With HSE06, we obtain for LiGd$_{2}$SiB$_{3}$O$_{10}$ (Pc) a calculated band gap of 6.91 eV.

With r2SCAN+rVV10, we obtain for CaSc$_{2}$Te$_{4}$ (P2/m) a cell volume per atom of 31.1 Å³ per atom.

Calculations on BaZrOs$_{3}$PtAl$_{3}$ (Pmmn) with r2SCAN yield an enthalpy of formation of -0.59 eV atom⁻¹.

Calculations on TlTi$_{6}$O$_{4}$N$_{4}$ (P$\bar{1}$) with r2SCAN yield a bulk modulus B$_{0}$ of 120 GPa.